DFT results

* cubic strontium fluoride (Fm-3m, #225), 6 GPa: PBE+D4 lowest optical phonon at the zone centre (negative if imaginary) 248.2 cm⁻¹, mean electronic relative permittivity 2.282; vs experimental value: SrF2 (fluorite, Fm-3m) at ambient pressure: electronic permittivity 2.08